Calculated properties

ordered In0.2Sc0.2Al0.6N in #160, uniaxial strain ∥ [0001]: +2.4% by HSE06 -> computed band gap 2.51 eV
Mg2PbSnS4 (magnesium lead tin sulfide) in #25 by SCAN+rVV10 (remark: doubtful: it includes the strain energy of another functional's geometry) -> energy of formation -1.06 eV/atom